Simulation summary

* Ga-Zn-O in the amorphous phase (Ga:Zn at. ratio 1:5), Zn atom (bonded to 3 O; to 4 O without the defect; 1.63 Å from the defect) at an O vacancy (charge 0; the missing O was bonded to 1 Ga and 3 Zn; nearest metals Zn at 1.5 Å, Zn at 1.6 Å, Zn at 1.6 Å, Ga at 2.6 Å and Zn at 3.2 Å): LAK on r2SCAN geometries (remark: such values missed their lab check; a learned potential made the glass) nuclear quadrupole coupling constant C_Q of ⁶⁷Zn 20.2 MHz
* amorphous Ga-Zn oxide (Ga:Zn = 1:2), Zn atom (bonded to 5 O; 3.85 Å from the defect) at an O vacancy holding one H (charge +1; as H on metal; the missing O was bonded to 1 Ga and 3 Zn; nearest metals Zn at 1.7 Å, Zn at 2.3 Å, Zn at 2.5 Å, Zn at 2.6 Å and Ga at 3.3 Å): HSE06 on r2SCAN geometries (remark: such values missed their lab check; a learned potential made the glass; includes a lasting rearrangement of the glass) nuclear quadrupole coupling constant C_Q of ⁶⁷Zn 22.9 MHz